DFT results

La3AlO (space group Pm-3m), neutral H interstitial, 40-atom cell, from the pure elements / MACE-MPA-0 (machine-learned potential) / energy of formation -0.3 eV